Calculated properties

Calculations on the (100) surface of Ho2Cu2In [P4/mbm] (ending in Ho over Cu) with DFT (r2SCAN) yield an electron work function of 3.20 eV.
With DFT (r2SCAN), we obtain for a dilute As impurity in ordered Sn0.75Ge0.25 [P-4m2] (remark: it replaces Sn; with a chemical potential of 0.0 eV for the replaced atom) a solution energy relative to the elemental solute of 0.15 eV.
Calculations on an O vacancy (VO) in ordered Mg0.75Zn0.25O [Pm-3m] (3d position, fractional coordinates 0.5, 0, 0) with r²SCAN with HSE06 band edges (remark: further charges may be stable) yield a ZPL of the conduction-band-to-defect transition (initial charge state +2) of 2.25 eV, a relaxation energy for electron capture in charge state +2 of 1.07 eV, an average phonon energy for electron capture in charge state +2 of 59 meV, a S (Huang–Rhys, lower bound) for e⁻ capture at q = +2 of 18.2, a classical CC-diagram barrier to nonradiative electron trapping by a defect of charge +2 of 0.32 eV and an emission peak energy for radiative electron capture in charge state +2 of 1.17 eV.
Calculations on a F atom occupying a Se lattice site (FSe) in ordered GeSe0.25S0.75 [P-1] with r²SCAN+rVV10 with HSE06 band edges (remark: further charges may be stable) yield a PL FWHM (300 K, hole capture, initial charge -1) of 0.35 eV.
With r²SCAN with HSE06 band edges, we obtain for vanadium on the Zn site in AgZnVO4 [I-4] (remark: further charges may be stable) a number of unpaired electrons in the +3 charge state of 0.00, a number of unpaired electrons in the +2 charge state of 1, a number of unpaired electrons in the +1 charge state of 2 and a number of unpaired electrons in the 0 charge state of 3.
Calculations on Zn vacancy in CdZn3O4 [Pmn21] (site 4b at 0.25 0.34 0.5, in the growth that favours it most) with r²SCAN with HSE06 band edges yield a ΔHf (EF = E_VBM + Eg/2) of 4.16 eV.
Calculations on a F atom occupying an O lattice site (FO) in α-quartz GeO2 (growth conditions most conducive to defect formation) with r²SCAN with HSE06 band edges yield a ΔHf (EF = E_VBM + Eg/2) of 0.15 eV.
Calculations on H at an interstitial site (H_i) in MgCrO4 [Cmcm] with r²SCAN with HSE06 band edges yield a 0–0 transition energy for hole capture starting from charge state 0 of 2.40 eV, a Franck-Condon shift dFC for capture of a hole by a center of charge 0 of 0.91 eV, a mean phonon energy of the q → q + 1 hole-capture transition with q = 0 of 78 meV, a lower-bound estimate of the Huang–Rhys parameter S for hole trapping in charge state 0 of 11.7, a classical barrier for nonradiative hole capture in charge state 0 of 0.61 eV and a luminescence peak if a centre of charge 0 captures a hole radiatively of 1.49 eV.
With r²SCAN with HSE06 band edges, we obtain for a Sr interstitial (Sr_i) in Sr4Nb2O9 [P6_3/m] (growth conditions most conducive to defect formation) (remark: further charges may be stable) a ΔHf (EF = E_VBM + Eg/2) of -0.34 eV.
Calculations on a (10-10) slab of Ba3NiRu2O9 [P6_3/mmc] (outermost layer a half layer of Ba2Ni2, subsurface O) with r²SCAN+U yield a surface energy γ of 0.94 J/m^2.
Calculations on a N atom occupying an O lattice site (NO) in double perovskite Ba2InNbO6 with r²SCAN with HSE06 band edges (remark: further charges may be stable) yield a number of unpaired electrons in the +2 charge state of 1, a number of unpaired electrons in the 0 charge state of 1 and a number of unpaired electrons in the -1 charge state of 0.00.
Calculations on a (101) slab of gamma-TiCu (outermost layer a half layer of Ti, subsurface Ti) with DFT (r2SCAN) yield an electron work function of 3.53 eV.